Ru (hcp) bicrystal with a (1 1 -2 11) symmetric tilt boundary, rotation axis [1-100] / r2SCAN (remark: not checked against measurements) / W_sep (to plain, relaxed crystal faces): 4.35 J/m2 / ideal brittle fracture energy of the perfect lattice on the GB planes: 6.46 J/m2
aqueous cleavage of the Si-O bond of Si(OPO(OH)2)(OSiH3)2-OSiH3 (a cluster model of SiO2) by F⁻, 3 further explicit waters, etchant at 1 mol/L, associative path / ωB97M-V/SMD//B3LYP-D4 (remark: this method missed its lab check) / activation free energy at 25 °C (largest rise from the reactants or any earlier minimum): 24.1 kJ mol⁻¹ / log10 of the pseudo-first-order Eyring rate constant per bond in s⁻¹ at 25 °C and 1 mol/L etchant: 8.6
unmodified copper (111), ordered monolayer of the amine C4H11N (R-NH2 → RNH2*, R = butyl), 4.55 molecules per nm², 1 per cell / rev-vdW-DF2 / no. of gauche bonds in tails: 0 per cell / mean number of adsorbate–substrate bonds: 1 per molecule / bond distance between the adsorbate N and the surface Cu: 2.18 Å
reaction Ru(chd)(CO)3* → Ru(chd)(CO)2* + CO* on Ru/Si-terminated CsCl-type RuSi(110) precovered with 12.9 Si per nm², 1.7 nm² cell, chd: 1,3-cyclohexadiene / optB88-vdW//rev-vdW-DF2 (remark: the same calculation in rev-vdW-DF2 missed its lab check on clean surfaces' barriers; the clean surface's value is doubtful; it binds differently on the clean surface) / coverage-induced shift of the transition-state energy from its clean-surface value, both relative to the gas phase: 0.66 eV
clean Si(111)-2×2 with adatoms, band of the rock of SiH2 bonded to Cl and Si (mixed with the motion of the slab's own bonds; one mode per cell) at the reacting site after the step SiH2Cl2(g) → SiH2Cl* + Cl* (at an adatom and the nearest rest atom (bare Si and bare Si)), 1.5 nm² cell / r2SCAN+rVV10 (remark: the product may have lower forms) / participation of the named motion in the band: 71 %
CH3OH* → CH3O* + H* on Mo(110) precovered with 7.1 F/nm², 1.12 nm² cell / harmonic transition-state theory on rev-vdW-DF2 (remark: this method missed its lab check on clean surfaces' barriers; the barrier may be too high, as the path starts above the reactants' lowest state; the layer rearranges into a higher form than its reference, and a lower one may exist; any barrier to entering the layer is left out) / log10 of the reactive uptake coefficient at 300 °C, excluding site blocking by the layer: -0.3
ZrSiO4 (I41/amd), Ti on Zr's site / r2SCAN with HSE06 band edges (remark: such peaks were too low in GaN; this method missed its lab check on levels) / photoluminescence peak energy for radiative recombination of a valence-band hole with the defect in charge state -1: 3.39 eV
cadmium sulfide (CdS) (P63mc, #186), I2-type BSF on (0001), under 3% compressive strain along the plane's normal, counting the work against that constant stress / LDA on r2SCAN geometries (remark: not checked against measurements) / planar fault energy: 5.8 mJ/m²
NH adlayer on the Si-terminated ZrSi2(021) surface (c < a < b), 0.92 nm² cell / optB88-vdW//rev-vdW-DF2 (remark: not checked against measurements) / average formation energy per adsorbate with respect to NH3 and H2 gases, 1.1 adsorbates/nm²: -1.09 eV / average formation energy per adsorbate with respect to NH3 and H2 gases, 4.4 adsorbates/nm²: -0.89 eV / average formation energy per adsorbate with respect to NH3 and H2 gases, 6.6 adsorbates/nm²: -0.79 eV
formation of C3H5⁻ (allyl anion) and neutral Pd by DEA to gaseous Pd(allyl) / B2GP-PLYP-D3(BJ)//ωB97X-D3(BJ) (remark: not checked against measurements) / thermochemical threshold Eth(0 K): 1.31 eV
amorphous gallium-zinc oxide (5:1 Ga:Zn), O atom (bonded to 2 Ga and 1 Zn at 1.87 to 1.88 Å), defect-free, quenched sample 2 / r2SCAN (remark: such values missed their lab check; a learned potential made the glass) / ¹⁷O NMR quadrupolar coupling parameter C_Q: 5.41 MHz / quadrupole asymmetry parameter η: 0.31
splitting of Ti(CH3)F3* into TiF3* and CH3* on the Al3Ti(110) surface with aluminum as the outermost layer / harmonic transition-state theory on r2SCAN+rVV10//rev-vdW-DF2 (remark: the same calculation in rev-vdW-DF2 missed its lab check on barriers; may include the slab's own magnetism) / log10 of the reverse rate coefficient in s⁻¹ per surface site at 300 °C, for unit coverages of the reacting species: 9.8
polar orthorhombic (Pca21) HfO2 with Sr on 3.12% of the cation sites and compensating vacancies on 1.56% of the O sites, stress-free, one quasi-random Hf31SrO63 cell / r2SCAN (remark: not checked against measurements) / BH: 210 GPa / VRH shear modulus: 110 GPa
gaseous Mo(cod)(CO), name: carbonyl(1,5-cyclooctadiene)molybdenum / ωB97M-V//ωB97X-D3(BJ) / electronic energy of the triplet state with respect to the singlet state: 0.17 eV
gas-phase reaction Ti(OMe)3(OiPr) → Ti(OH)(OMe)3 + propene / r2SCAN-D4//PBE0-D3(BJ) (remark: not checked against measurements) / ΔH_rxn at 298 K: 75.7 kJ mol⁻¹
wurtzite gallium nitride (P63mc, #186), Cd-on-Ga substitution paired with H at an interstitial site, charge 0, Cs symmetry, local vibrational mode: the highest of 4, mainly a stretch of N-H / r2SCAN / ω_harm: 3310 1/cm / harmonic LVM frequency ω after D-for-H substitution at the defect: 2415 1/cm / harmonic LVM frequency for ¹⁵N instead of ¹⁴N at one nitrogen located 1.02 Å from the defect hydrogen: 3303 1/cm